Calculated properties

AlOBr (Pmmn) by r²SCAN+rVV10 -> crystallographic density Dx 4.15 g/cc, energy above the convex hull of competing phases 50 meV/atom, E_coh 5.07 eV atom⁻¹